FeMn₂B₂ (Cmmm, #65) by r²SCAN → reflectance (λ = 450 nm) 49 %, reflectance (λ = 550 nm) 55 %, reflectance (λ = 633 nm) 60 %, reflectance (λ = 650 nm) 61 %
Cm₂PN₄ (Pnma, #62) by r²SCAN → ΔH_f -1.22 eV/atom